DFT results

formula & case & theory & remark & areal density of contacts from the film's O to the electrode's Fe [per nm²] & shortest length of contacts from the film's O to the electrode's Fe [Å] & mean length of contacts from the film's O to the electrode's Fe [Å] & areal density of contacts from the film's Ba to the electrode's Fe [per nm²] & shortest length of contacts from the film's Ba to the electrode's Fe [Å] & mean length of contacts from the film's Ba to the electrode's Fe [Å] \\
\hline
shorted BaTiO3-based FeCAP (P4mm phase, (001) orientation) with Fe(001) electrodes & 17 cation planes thick, ending in BaO, bcc Fe strained to fit the film, abrupt single-domain model, at the interface that the polarization points away from & r2SCAN+rVV10 & not checked against measurements & 6.4 & 1.93 & 1.93 & 31.8 & 2.76 & 3.42 \\